DFT results

When an In atom (bonded to 5 O; 2.79 Å from the defect) at an O vacancy holding one H (charge +1; as H on metal; the missing O was bonded to 2 In, 1 Ga and 1 Zn; nearest metals In at 2.1 Å, Zn at 2.2 Å, Ga at 2.2 Å, In at 2.8 Å and Ga at 3.3 Å) in amorphous InGaZnO4 (cooled at 3 K/ps) is calculated with HSE06 on r²SCAN geometries (remark: such values missed their lab check, which had only other elements; a learned potential made the glass; includes a lasting rearrangement of the glass), the ¹¹⁵In quadrupole coupling C_Q (eQV_zz/h) is -328 MHz.